Computed values

Ti$_{7}$TaN$_{8}$ (Fm$\bar{3}$m), isolated Be impurity | DFT (r2SCAN) | heat of solution of beryllium on the nitrogen sublattice: 2.49 eV | ΔH$_{sol}$(Be on N site) at saturation: 2.97 eV | ΔV per Be-for-N substitution: 4.9 Å3